Calculated properties

1. K6OBr4 (space group R-3c): r2SCAN with spin–orbit coupling spin-orbit-induced spin splitting in the valence band 0.00 meV, α (VB spin splitting) 0.00 eV Å, CB spin splitting 0.00 meV, spin-splitting coefficient α for conduction electrons 0.00 eV Å
2. C26H26N2S4 (space group P1): r2SCAN with spin–orbit coupling spin-orbit-induced spin splitting in the valence band 0.00 meV, CB spin splitting 0.00 meV
3. AsSBr (space group P21/c): r2SCAN with spin–orbit coupling spin-orbit-induced spin splitting in the valence band 0.00 meV, α (VB spin splitting) 0.00 eV Å, CB spin splitting 0.00 meV, spin-splitting coefficient α for conduction electrons 0.00 eV Å
4. RbHfSe2F (space group P21/m): r2SCAN with spin–orbit coupling spin-orbit-induced spin splitting in the valence band 0.00 meV, α (VB spin splitting) 0.00 eV Å, CB spin splitting 0.00 meV, spin-splitting coefficient α for conduction electrons 0.00 eV Å